formula	case	method	remark	result
the product complex of the gas-phase ligand exchange Al(CH3CH(CH3)O)(CH3)2 + In(CH3)3 → Al(CH3)3 + In(CH3CH(CH3)O)(CH3)2	singlet	ωB97X-D3(BJ)	-	aluminum–oxygen distance for the bond that the reaction cleaves 1.82 Å; Mayer bond order (MBO) of the Al–O bond cleaved during the reaction 0.72; indium–carbon distance for the bond that the reaction cleaves 2.39 Å; Mayer bond order (MBO) of the In–C bond cleaved during the reaction 0.48; aluminum–carbon distance for the bond that the reaction forms 2.13 Å; Mayer bond order of the new Al–C bond made by the reaction 0.65
zinc-blende gallium arsenide	Ga vacancy next to S on the As site, charge -1, spin 1/2, about Cs symmetry, nucleus: As with 4 Ga at 2.45 to 2.47 Å, 4.17 Å from the atom with the most spin, mean of 2 alike	DFT-HSE06	-	spin density integrated over the atom's Voronoi cell 0.021 electrons; p-orbital spin population in the atom's PAW sphere 0.013 electrons
h-boron nitride	O on the N site next to a N-on-B antisite defect, at the measured lattice, charge 0, spin 1/2, about Cs symmetry, nucleus: N with 1 N at 1.39 Å and 2 B at 1.44 to 1.48 Å, 1.39 Å from the atom with the most spin, mean of 2 alike	DD-PBE0 on HSE06 geometries	-	¹⁴N isotropic hyperfine coupling constant -2.59 MHz; axial part b of the ¹⁴N hyperfine interaction (A∥ = a_iso + 2b) 3.39 MHz; ¹⁴N quadrupole coupling constant e²qQ/h 3.66 MHz; spin density integrated over the atom's Voronoi cell 0.058 electrons
a-In–Ga–Zn–O with cation ratio In:Ga:Zn = 1:4:1	O atom (bonded to 2 Ga and 1 Zn; 3.69 Å from the defect) at interstitial H (charge -1; as H on metal; nearest metals Zn at 1.6 Å, Ga at 1.8 Å, Ga at 2.4 Å, Ga at 2.8 Å and Ga at 2.9 Å)	HSE06 on r2SCAN geometries	such values missed their lab check; a learned potential made the glass; usually not the lowest form at this charge; includes a lasting rearrangement of the glass	electric quadrupole coupling constant C_Q of the O-17 nucleus 5.18 MHz